Computed values

bare Ti(0001), O atom (in CH3O; bonded to C, and to 3 Ti of the surface) of reacted MeOH (split into CH3O (on Ti) and H (on Ti)), coverage 0.84 per nm² by r2SCAN+rVV10 (remark: other products may be lower) -> bond length O-C 1.44 Å, shortest bond length O-Ti (to the surface) 2.08 Å, longest bond length O-Ti (to the surface) 2.10 Å, height above the adsorbate-free surface's top heavy atom 1.3 Å
wurtzite ZnO (space group P63mc), Na on Zn's site next to Na on Zn's site, charge -1, spin 1/2, about Cs symmetry, nucleus: O with 2 Zn at 1.98 Å and 2 Na at 2.25 to 2.27 Å, with the most spin by PBEsol on HSE06 geometries (remark: another electronic state than HSE06's) -> isotropic ¹⁷O hyperfine coupling a -12.5 MHz, axial ¹⁷O hyperfine coupling b (A∥ = a + 2b) -49.9 MHz, quadrupole coupling eQVzz/h of ¹⁷O -3.83 MHz, net spin on the atom (in its Voronoi cell) 0.356 electrons
crystalline AlP (F-43m) containing 6.25 C_Al impurities per hundred Al sites (1.5×10²¹ cm⁻³), periodic dopants in charge state q = 0, undoped lattice parameters from r2SCAN, w/o SOC by LAK on r2SCAN geometries (remark: not checked against measurements) -> magnetic moment per dopant 0.95 μB, magnetic moment on C 0.13 μB, magnetic moment on C's neighbors 0.18 μB
hydrogen-terminated (001) surface of GaP with 2×2 periodicity, reaction Zn(C2H5)2(g) + H* → ZnC2H5* + C2H6(g) (exchange with a surface group; the molecule's C atom bonds to the surface group's H atom, and the rest of the molecule stays on the surface) at a surface P atom, all dimers bearing one H, surface cell of 1.18 nm² by r2SCAN+rVV10 (remark: not checked against measurements) -> activation barrier (from the adsorbed state) 0.85 eV, transition-state energy (relative to the separated reactants) 0.14 eV, reverse barrier (from the adsorbed products) 1.73 eV, overall barrier (largest rise from any state to a later one, desorption included) 0.85 eV
amorphous Ga-Zn-O with Ga:Zn = 1:1, O atom (bonded to 3 Ga at 1.87 to 2.07 Å), pristine, quenched model 4 by r2SCAN with semicore states (remark: such values missed their lab check; a learned potential made the glass) -> quadrupole coupling C_Q of ¹⁷O 5.10 MHz
gaseous Ta(NtBu), name: (tert-butylimido)tantalum by G0W0@ωB97X-D3(BJ)//ωB97X-D3(BJ) (remark: not checked against measurements) -> binding energy of occupied level 7 (counted from the highest, with levels of like energy grouped) 13.1 eV, binding energy of occupied level 8 (counted from the highest, with levels of like energy grouped) 13.9 eV, binding energy of occupied level 9 (counted from the highest, with levels of like energy grouped) 15.2 eV, binding energy of occupied level 10 (counted from the highest, with levels of like energy grouped) 15.4 eV, binding energy of occupied level 11 (counted from the highest, with levels of like energy grouped) 17.6 eV, binding energy of occupied level 12 (counted from the highest, with levels of like energy grouped) 22.3 eV
α-cristobalite SiO2(101) surface with 4.9 single silanol groups per nm², band of the bend of OH bonded to Si (mixed with the Si-O stretch of OH bonded to Si; motion of the slab's own bonds; one mode per cell) at the reacting site before the step O-H* + HfCp(NMe2)3 → O-Hf(NMe2)3* + CpH, cell area 1.6 nm² by DFT (PBEsol) (remark: such values missed their lab check in r2SCAN+rVV10) -> harmonic wavenumber 991 cm-1
Gd-doped polar orthorhombic HfO2 (Pca2₁) with Gd on 6.25% of cation sites and charge-compensating vacancies on 1.56% of O sites, film constrained in plane to the (111) net of the polar phase, biaxially strained by +1%, own lowest-energy orientation, alloy modeled by one Hf30Gd2O63 SQS by DFT (LDA) (remark: not checked against measurements) -> energy relative to the polar Pca21 film 0.0 meV per formula unit
the gas-phase ligand exchange WO2Cl2 + SiH(CH3)3 → WH(O)2Cl + SiCl(CH3)3 by transition-state theory with Eckart tunneling on ωB97M-V//ωB97X-D3(BJ) (remark: not checked against measurements) -> log10 of the reaction probability per collision (100 °C, high-pressure limit) -15.9, log10 of the reaction probability per collision (200 °C, high-pressure limit) -13.7, log10 of the reaction probability per collision (300 °C, high-pressure limit) -12.3, log10 of the reaction probability per collision (400 °C, high-pressure limit) -11.3
Ru (space group P63/mmc), randomly placed Ge atoms on Ru sites, 6.2 per 100 lattice sites by r2SCAN on PBEsol geometries -> density of states at the Fermi level 0.77 states/(eV atom)
HfC (space group Fm-3m), Ir migration by the vacancy mechanism, on C's site, paired with a vacancy of C by DFT (r2SCAN) (remark: this method missed its lab check) -> activation energy of diffusion at a fixed vacancy concentration 3.17 eV
amorphous InGaZnO4 with a low mass density of 5.24 g cm⁻³, O atom (of those within 4 Å) whose 1s level changes most at an O vacancy (charge +2) by r2SCAN with half a core hole (remark: such values missed their lab check; a learned potential made the glass; some sites aren't minima in HSE06; most sites include a lasting rearrangement of the glass) -> centroid of the O K-edge absorption (over 528 to 548 eV, with 1 eV broadening, calibrated to ZnO's measured peak, mean over the 3 sites where it's bonded to 2 In and 2 Zn) 538.53 eV, centroid of the O K-edge absorption (over 528 to 548 eV, with 1 eV broadening, calibrated to ZnO's measured peak, mean over the 5 sites where it's bonded to 1 In, 1 Ga and 1 Zn) 538.66 eV, shift of the onset of the O K-edge absorption (relative to the same atom without the defect, mean over 35 sites) -0.30 eV, shift of the onset of the O K-edge absorption (relative to the same atom without the defect, lowest of 35 sites) -1.72 eV, shift of the onset of the O K-edge absorption (relative to the same atom without the defect, highest of 35 sites) 0.77 eV, scatter (1σ) of the shift of the onset of the O K-edge absorption (over 35 sites) 0.59 eV
a-In–Ga–Zn–O with cation ratio In:Ga:Zn = 3:2:1, O atom (bonded to 1 In and 2 Ga; 3.03 Å from the defect) at an O vacancy holding two H (charge +2; as one H on metal and a hydroxyl; the missing O was bonded to 1 In, 1 Ga and 1 Zn; nearest metals Zn at 1.9 Å, Ga at 1.9 Å, In at 2.3 Å, Ga at 3.3 Å and In at 3.7 Å) by HSE06 on r2SCAN geometries (remark: such values missed their lab check; a learned potential made the glass) -> quadrupole coupling C_Q of ¹⁷O 4.62 MHz
outward diffusion of H at the TiN(100) surface, H coverage 9.8 atoms/nm² (7 per cell), most weakly bound atom moving from its most stable subsurface site (depth ≤ 2.15 Å) to its most stable surface site, the rest staying adsorbed by RPBE on rescaled rev-vdW-DF2 geometries (remark: not checked against measurements; metastable, as a structure with two adatoms bonded lies lower; the saddle leads to a state with another adatom moved; not the effective barrier, as the route passes a lower minimum that would trap the atom) -> energy of the saddle point relative to the starting site (without zero-point energy) 0.84 eV
a shorted capacitor of tetragonal (P4mm) BaTiO3 (001) on SrO-ended SrRuO3(001) and under SrO-ended SrVO3(001), 17 cation planes thick, ending in TiO2, cubic perovskite SrRuO3 and cubic perovskite SrVO3 strained to fit the film, abrupt single-domain model, polarized away from the top interface by LDA on r2SCAN+rVV10 geometries (remark: not checked against measurements; sensitive to spin; a band edge is near the Fermi level in r2SCAN+rVV10, so carriers may spill into the film) -> out-of-plane electric field in the film (negative if it opposes the polarization) -1.2 MV/cm
the reaction HCOOH* → HCOO* + H* on Mo(321) precovered with 9.0 CO per nm², 1.11 nm² cell by optB88-vdW//rev-vdW-DF2 (remark: the same calculation in rev-vdW-DF2 missed its lab check on clean surfaces' barriers; the layer has a lower arrangement that the search missed; the search may have missed a lower arrangement of the layer) -> energy of the transition state less that on the clean surface, both relative to the gas 0.70 eV
Rh (space group Fm-3m), H-N pair (interstitial H and interstitial N), 108-site cell, pair separation 2.80 Å, 2 common host neighbours, H with 6 and N with 6 Rh neighbours by DFT (r2SCAN) (remark: not checked against measurements) -> binding energy (positive if they attract) -0.032 eV
ordered In0.25Al0.75P (space group P-43m), zinc-for-indium substitution (ZnIn), ordered alloy by DD-RSH-CAM (remark: this charge state isn't settled) -> distance from the Zn atom to its nearest neighbour, P (charge 0) 2.38 Å, displacement of the Zn atom from the lattice site (charge 0) 0.06 Å, distance from the Zn atom to its nearest neighbour, P (charge -1) 2.41 Å, displacement of the Zn atom from the lattice site (charge -1) 0.00 Å
O_i point defect near the interface of a-Al2O3 on a-SiO2, depth of 5.5 Å in amorphous SiO2 from interface 1, 2 Si neighbor(s) in charge state +1, 2 Si neighbor(s) in charge state -2 by hybrid DFT (HSE06) (remark: one site in one model; the defect moves or rebonds away from this site; its depth differs with its charge) -> net spin moment (charge state -2) 0.00 μB, length of the O atom's shortest bond, to Si (charge state -2) 1.597 Å, intrinsic atomic orbital (IAO) charge of the O atom (charge state -2) -0.92 e
gaseous Sn(NH2), name: amidotin by binary-encounter-Bethe (BEB) theory on G0W0 levels//ωB97X-D3(BJ) (remark: not checked against measurements) -> electron energy at the peak of the ionization cross section 54 eV
rutile GeO2, yttrium-for-germanium substitution (YGe), μ_tot(q = +1) = 2 μB, μ_tot(q = 0) = 1 μB by DD-r2SCAN (remark: from an extrapolated curve; such barriers missed their lab check, and real ones can be far lower) -> classical capture barrier from the configuration-coordinate curves (electron capture at charge +1) 1.20 eV, Marcus capture barrier (electron capture at charge +1) 1.45 eV, classical capture barrier from the configuration-coordinate curves (hole capture at charge 0) 0.05 eV, Marcus capture barrier (hole capture at charge 0) 0.06 eV
amorphous GeSe, reaction Ge-Ge + H2 → Ge-H + H-Ge of one molecule with one Ge-Ge bond, at one 2.52 Å bond picked as typical, with the attacked Ge bonded to 4 Ge, and the leaving Ge to 2 Se and 2 Ge at angles of 85°, 114° and 120° to the bond by r2SCAN on r2SCAN+rVV10 geometries (remark: not checked against measurements; a learned potential made the glass) -> energy of the molecule beside the bond before it reacts (relative to the free gas and the empty glass) 0.25 eV
zinc-blende SiC, phosphorus-for-silicon substitution next to an oxygen-for-carbon substitution (PSi–OC), 3C polytype, defect charge +1, C_3v-symmetric configuration by RPBE at r2SCAN's lattice -> mean distance from O to 3 Si neighbours (for the defect's O) 1.823 Å, mean distance from P to 3 C neighbours (for the defect's P) 1.841 Å
MgZnO2 (space group Pmc21), Pd on Zn's site, an ordered alloy, in the growth that favours it most, with chemical potentials relative to the elements of 0 eV for Pd and -2.1 eV for Zn by r2SCAN with HSE06 band edges (remark: the host itself is unstable; the chemical potentials are unsure; not checked against measurements) -> formation energy with Fermi level at valence band top (charge +2) -0.32 eV, formation energy with Fermi level at valence band top (charge +1) 0.41 eV, formation energy with Fermi level at valence band top (charge 0) 2.18 eV, formation energy with Fermi level at valence band top (charge -1) 5.34 eV, formation energy with Fermi level at valence band top (charge -2) 9.53 eV, formation energy with Fermi level in mid gap 2.18 eV
amorphous In-Ga-O with In:Ga = 1:5, O atom (bonded to 1 In and 2 Ga at 1.84 to 2.09 Å), pristine, quenched model 3 by r2SCAN with semicore states (remark: such values missed their lab check; a learned potential made the glass) -> quadrupole coupling C_Q of ¹⁷O 4.82 MHz
gas-phase reaction RuCp2 + Si(OH)(OSiH3)3 → RuCp(OH) + Si(OSiH3)3(cyclo[CHCHCHCHCH]), second reactant: a molecular model of a lone silanol; surface modeled: silica by r2SCAN-D4//ωB97X-D3(BJ) (remark: not checked against measurements; another of the model's groups binds in the highest saddle, which may lie too low) -> transition-state enthalpy at 298 K (relative to the separated reactants, singlet path, step 1 of 2) 201.9 kJ/mol
V_O + H near the Al2O3/Al0.25Ga0.75N(0001) interface, 0.8 Å into amorphous Al2O3 from interface 1 (Ga face, (0001), of Al0.25Ga0.75N) by HISS (remark: one site in one model; a metastable level in HSE06; the passivant doesn't stay bonded at the defect; a nearby site is lower; a lower state of another sort isn't counted; the same calculation in HSE06 missed its lab check) -> transition level above valence band of Al0.25Ga0.75N (+3/+2) 2.67 eV
ordered Ga0.5Al0.5Sb (space group P-4m2), niobium-for-gallium substitution (NbGa), ordered alloy, elemental reference states for all atomic chemical potentials by hybrid DFT (HSE06) (remark: a hybrid suits this metal reservoir poorly; not checked against measurements) -> formation energy with Fermi level in mid gap 2.12 eV, most stable charge with Fermi level in mid gap 0.00 e, formation energy with Fermi level at valence band top (charge 0) 2.12 eV
polar orthorhombic (Pca21) Hf0.5Zr0.5O2 with La on 12.5% of the cation sites and Mo on 6.25% of the cation sites, stress-free, one quasi-random Hf13Zr13La4Mo2O64 cell, uniform polarization reversal with oxygen crossing the cation planes, through Pbcm by DFT (PBEsol) (remark: the same calculation in r2SCAN+rVV10 missed its lab check; real films switch at far lower fields) -> intrinsic coercive field from the path's steepest slope (forward) 16.1 MV/cm, intrinsic coercive field from the path's steepest slope (backward) 21.6 MV/cm
Al(CH3) adsorbed on the mixed aluminum/rhodium-terminated (110) face of RhAl already carrying 9.9 aluminum adatoms per square nanometer, surface cell area 1.01 nm² by rev-vdW-DF2 -> shortest bond from adsorbate Al to surface Rh 2.47 Å, shortest bond from adsorbate Al to surface Al 2.70 Å, Al-C bond length within the adsorbate 1.99 Å, longest C-H bond length within the adsorbate 1.11 Å
α-AlF3(01-12) at its fivefold site, reaction Al(acnac)2* + F* → Al vacancy + AlF(acnac)2(g) (acnac = 4-iminopent-2-en-2-olate) at a top Al atom (originally bonded to 5 F), 1.92 nm² cell by ωB97M-V//r2SCAN+rVV10 (remark: not checked against measurements; a state may be metastable) -> desorption energy of the etch product 5.42 eV
OH/H-terminated Si0.5Ge0.5(100) (OH on Si and H on Ge in each dimer, alternating sides of the row), etch step (*GeH)(*Si)2Si(OH) + HF(g) → (*GeH)(*Si)2SiF + H2O(g) (HF replacing OH), central Si, starting bonds to O/Si/Si/Ge = 1.66/2.35/2.36/2.47 Å, dissociation of the 1.66 Å bond, 1.22 nm² per cell by transition-state theory on HSE06-D3(BJ)//r2SCAN+rVV10 (remark: r2SCAN+rVV10 missed its lab check on barriers; one random arrangement of the alloy) -> log10 of the rate of crossing the barrier in s⁻¹ (from the gas at 1 Torr, per free site, 250 °C) -3.6, log10 of the rate of crossing the barrier in s⁻¹ (from the gas at 1 Torr, per free site, 600 °C) -1.3, log10 of the rate constant of crossing the barrier in s⁻¹ (from the adsorbed state, 25 °C) -8.1, log10 of the rate constant of crossing the barrier in s⁻¹ (from the adsorbed state, 250 °C) 0.5, log10 of the rate constant of crossing the barrier in s⁻¹ (from the adsorbed state, 600 °C) 5.1